Simulation summary

Formula  Symmetry  System  Functional  Remark  Result
lone Cd atom on a free-standing graphene membrane with a divacancy, 4 of its perimeter carbon atoms being replaced by O  -  -  rev-vdW-DF2 on r2SCAN+rVV10 geometries  the same calculation in r2SCAN+rVV10 missed its lab check  binding energy at the global-minimum site with respect to the free atom, positive if bound 0.14 eV; energy at the penetration transition state, referenced to the free atom 2.77 eV; most favorable site energy, adatom on the perfect sheet as reference 0.00 eV; saddle-point energy for permeation through the sheet, relative to an adatom on the pristine sheet 2.91 eV
indium gallium zinc oxide (InGaZnO4)  P2/m  Mn-on-Ga substitution, cation-ordered structure, lowest-energy configuration for each charge state  HSE06  the supercell may bias an open shell's anisotropy; a charge isn't stable at this strain; not checked against measurements  ΔE_form (+2% biaxial strain, (001) plane, q = -1, EF at VBM) -216 meV
amorphous Y2O3 on amorphous SiO2  -  O atom (bonded to 2 Si at 1.63 to 1.64 Å with an angle of 120°; 1.3 Å into the amorphous SiO2 from the interface) in a stack  r2SCAN ΔSCF on HSE06 geometries  atoms' shifts narrowly missed their lab check; one small model of the interface; includes this model's interface dipole  O 1s BE shift (reference: mean peak position inside the amorphous Y2O3 film) 3.24 eV
gaseous SiF2(NEtMe)  -  name: (ethylmethylamido)difluorosilicon  ωB97X-D3(BJ)  -  net Hirshfeld charge on the Si atom 0.42 e; Hirshfeld net atomic charge on each fluorine -0.20 e; sum of Hirshfeld atomic charges over the ethylmethylamido ligand -0.01 e; Hirshfeld spin population on the Si atom 0.71; per-atom F Hirshfeld spin population 0.07; Hirshfeld fragment spin of the N-ethyl-N-methylamido moiety 0.16
a-WO3 surface (4.1 OH nm⁻²) representing the native oxide of tungsten  -  inhibitor layer of trimethoxy(propyl)silane (bound by Si(nPr)(OMe)3 + H* → SiC5H13O2* + CH4O), supercell area of 1.46 nm²  r2SCAN+rVV10  this method missed its lab check on layers' densities and losses; one patch of a glass that a learned potential made  differential reaction energy per molecule between coverages of 0 and 0.7 nm⁻² -0.96 eV; differential reaction energy per molecule between coverages of 0.7 and 1.4 nm⁻² -0.61 eV; differential reaction energy per molecule between coverages of 1.4 and 2 nm⁻² -0.72 eV; differential reaction energy per molecule between coverages of 2 and 2.7 nm⁻² 0.34 eV
SiBrCl3 adsorbed on Si-terminated Mo5Si3(110)  -  -  r2SCAN+rVV10//rev-vdW-DF2  the same calculation in rev-vdW-DF2 missed its lab check  E_ads (negative if bound) -0.47 eV; energy of formation from HCl(g), SiH4(g), HBr(g) and H2(g) -3.73 eV
pristine C54 TiSi2(001)  -  O atom (bonded to Ru, and to Si and Ti of the surface; one of 2 alike) of intact adsorbed RuO4, adsorbate coverage of 0.64 per nm²  RPBE ΔSCF on r2SCAN+rVV10 geometries  its lab check passed, but had no case like this; the thin slab distorts; the surface is metastable, as it has a lower form; partly dissociated, with a bond stretched by over 18%; at best metastable, as a reacted form is lower; a bond of the surface opens  O 1s core-electron binding energy (CEBE) from EF on a scale anchored to one measured line 530.31 eV
gas-phase reaction CH3CH2SH + cyclo[CH2SiH2CH2SiH2] → CH3CH2SSiH2CH2SiH2CH3  -  second reactant: a molecular model of a carbosilane ring of two Si; surface modeled: a low-k organosilicate  PBE0-D3(BJ)//ωB97X-D3(BJ)  not checked against measurements  activation enthalpy at 298 K relative to the separated reactants on the singlet surface 144.5 kJ mol⁻¹
gaseous GaH2(SMe)  -  name: dihydrido(methanethiolato)gallium  ωB97M-V//ωB97X-D3(BJ)  -  gallium 4p content of the orbital containing the added electron in the relaxed negative ion 60 %; gallium 4s content of the orbital containing the added electron in the relaxed negative ion 15 %; sulfur 3p content of the orbital containing the added electron in the relaxed negative ion 11 %; hydrogen 1s content of the orbital containing the added electron in the relaxed negative ion 9 %; portion of the geometry-optimised anion's extra-electron orbital falling outside the shells occupied in the free atoms 6 %; root-mean-square radius of the excess electron's orbital at the optimized anion geometry 2.2 Å
Ta(NH2)Br2* → Ta(HBr)(NH)Br* on the N-terminated ε-TaN(10-11) surface  -  -  RPBE//rev-vdW-DF2  this method puts whole depositions too far uphill  ΔE_rxn (species adsorbed separately) 1.47 eV
gallium phosphide (GaP)  -  Si-on-P substitution, -1 charge state, 1 × 10²⁰ defects per cm³, excluding phonon scattering by free carriers  r2SCAN + T-matrix and Boltzmann transport  this method missed its lab check on dopants that give free carriers; the defect's scattering is probably a little low  mean phonon-defect scattering rate at 0.5 THz (force-constant perturbation only) 0.00077 ns⁻¹; mean phonon-defect scattering rate at 1 THz (force-constant perturbation only) 0.014 ns⁻¹; mean phonon-defect scattering rate at 1.5 THz (force-constant perturbation only) 0.096 ns⁻¹; mean phonon-defect scattering rate at 2 THz (force-constant perturbation only) 0.59 ns⁻¹; mean phonon-defect scattering rate at 3 THz (force-constant perturbation only) 16 ns⁻¹
the gas-phase reaction Si(CH3)3(NHSi(CH3)3) + SiH(OSiH3)3 → SiH(CH3)3 + Si(CH3)3(NHSi(OSiH3)3)  -  second reactant: a molecular model of a hydride; surface modeled: silica  transition-state theory with Eckart tunneling on ωB97M-V//ωB97X-D3(BJ)  not checked against measurements  log10 of the ratio of reaction rate to collision rate at 100 °C in the high-pressure limit -26.5; log10 of the ratio of reaction rate to collision rate at 200 °C in the high-pressure limit -22.7; log10 of the ratio of reaction rate to collision rate at 300 °C in the high-pressure limit -20.2; log10 of the ratio of reaction rate to collision rate at 400 °C in the high-pressure limit -18.4
clean (001) surface of silicon with 2×1 periodicity  -  reaction GeH4(g) → GeH3* + H* (dissociative adsorption; GeH3 goes to the C atom and H to the Si atom) at the two atoms of one dimer (bare Si and bare C), surface supercell of 2.36 nm²  transition-state theory on r2SCAN+rVV10  this method missed its lab check on barriers  log10 of the reaction rate per free site in s⁻¹ from the gas at 1 Torr and 400 °C 3.0; log10 of the reaction rate per free site in s⁻¹ from the gas at 1 Torr and 600 °C 2.9; log10 of the reaction rate per free site in s⁻¹ from the gas at 1 Torr and 800 °C 3.0; log10 of the reaction rate per free site in s⁻¹ from the gas at 1 Torr and 1000 °C 3.0; log₁₀ of the first-order rate constant for reaction from the adsorbed state, in s⁻¹, at 400 °C 9.0; log₁₀ of the first-order rate constant for reaction from the adsorbed state, in s⁻¹, at 600 °C 9.5
an O vacancy with added H near the interface of amorphous SiO2 on amorphous InGaZnO4  -  1.6 Å into the amorphous SiO2 from interface 1  r2SCAN  one site in one model; one charge is only metastable; the passivant doesn't stay bonded at the defect; an unsure charge correction; the same calculation in HSE06 missed its lab check  Fermi level above the amorphous InGaZnO4 VBM at which charge states +3 and +1 have equal formation energy 1.75 eV
gas-phase reaction Ru(allyl)2(CO)2 + H2 → Ru(allyl)H(CO)2 + propene  -  -  ωB97M(2)//PBE0-D3(BJ)  not checked against measurements  heat of reaction at 298 K (ΔH, negative if exothermic) 48.5 kJ mol⁻¹
one Ag atom on free-standing monolayer h-BN with a four-atom hole (one B and its three neighbours)  -  at the transition state for passing through  r2SCAN+rVV10  -  d⊥ from the sheet mid-plane 0.72 Å; QB(Ag) -0.01 e; local magnetic moment on the Ag atom from Hirshfeld partitioning 0.36 μ_B; total magnetization 1 μ_B; shortest silver–boron distance 2.32 Å; ΔE_def(sheet) 0.46 eV
Ti(CH3)I3(a) → TiI3(a) + CH3(a) at the Al-terminated Al3Ti(110) surface  -  -  RPBE//rev-vdW-DF2  this method puts whole depositions too far uphill  ΔE_rxn (species adsorbed separately) -0.11 eV
one In atom on defect-free freestanding single-layer InSe  -  -  rev-vdW-DF2 on r2SCAN+rVV10 geometries  the same calculation in r2SCAN+rVV10 missed its lab check; may not be converged  binding energy at the global-minimum site with respect to the free atom, positive if bound 1.37 eV; energy at the penetration transition state, referenced to the free atom 0.63 eV
a-TiO2 with a surface OH coverage of 4.1 per nm²  -  reaction O-H* + MoCl5 → O-MoCl4* + HCl at a full inhibitor layer of bis(dimethylamino)dimethylsilane (bound by SiMe2(NMe2)2 + H* → SiC4H12N* + C2H7N; 2.0 per nm²), in-plane cell area 1.46 nm², pressure of the gas 10 Pa  transition-state theory on optB88-vdW//r2SCAN+rVV10  not checked against measurements; one patch of a glass that a learned potential made; the adsorbed precursor is ionized, so this holds only at about one per cell; with estimated vibrations  log10(net TOF / s⁻¹) at 250 °C, without competing reactions 3.3; log10(net TOF / s⁻¹) at 400 °C, without competing reactions 2.6; log10(net TOF / s⁻¹) at 550 °C, without competing reactions 2.1
ZrO2:Ti (6.25 cat%) in the monoclinic P21/c phase  -  epitaxially strained to the (001) plane of the polar phase at -3% biaxial strain, in its own lowest-energy orientation, single Zr30Ti2O64 SQS  r2SCAN+rVV10  -  mean Ti charge state from Bader partitioning, positive for electron loss 2.35 e; mean Zr charge state from Bader partitioning, positive for electron loss 2.67 e; mean O charge state from Bader partitioning, positive for electron loss -1.33 e
bare (0001)-oriented slab of hexagonal La2O3  -  surface O atom (bonded to 4 La; 0.8 Å below the adsorbate-free surface's top heavy atom; one of 3 alike) beside the adsorbed product of the step HfCl4 → HfCl3* + Cl*, adsorbate coverage of 0.83 per nm²  PBEsol ΔSCF on r2SCAN+rVV10 geometries  its lab check passed, but had no case like this; the substrate's O line converged slowly; the product may have lower forms; a little less sure, as it converged slowly  XPS chemical shift of O 1s from the substrate component -0.10 eV
amorphous indium gallium oxide with an atomic In:Ga ratio of 1:1  -  O atom (bonded to 2 In and 1 Ga; 3.11 Å from the defect) at an O vacancy holding one H (charge +1; as H on metal; the missing O was bonded to 4 In; nearest metals In at 2.2 Å, In at 2.3 Å, In at 2.4 Å, In at 2.5 Å and In at 3.7 Å)  r2SCAN  such values missed their lab check; a learned potential made the glass  electric quadrupole coupling constant C_Q of the O-17 nucleus 6.04 MHz; quadrupolar asymmetry 0.35
the transition state of the gas-phase reaction HfCpCl3 + cyclo[NHSiH2NHSiH2] → Hf(cyclo[NSiH2NHSiH2])Cl3 + CpH  -  singlet path; second reactant: a molecular model of a silazane ring of two Si; surface modeled: silicon nitride  ωB97X-D3(BJ)  -  breaking Hf–C bond length 2.57 Å; Mayer bond order for the Hf-C bond being cleaved 0.61; breaking H–N bond length 1.41 Å; Mayer bond order for the H-N bond being cleaved 0.27; r_Hf–N (forming bond) 2.09 Å; Mayer bond order (MBO) of the Hf–N bond being formed 0.83
thermal ALD of Ru on Ru(0001) from Ru(CH2CHCHCH2)(CO)3, then H2O  -  doses: 10 Pa for 2 s then 100 Pa for 10 s, with 5 s purges  a mean-field microkinetic model on rev-vdW-DF2 (worse than guessing on published processes)  this model missed its lab check; the precursor already loosens a ligand as it lands; the model has no sink for the precursor's carbon, so any that stays limits growth; self-limited growth  net number of Ru atoms deposited per unit area per cycle at 400 °C 4.1 atoms/nm²